hexagonal CsSr2AsCl2 in P-6m2, #187 by MACE-MPA-0 (machine-learned potential) (remark: without LO-TO splitting) -> highest-frequency Γ mode without LO–TO splitting 181 1/cm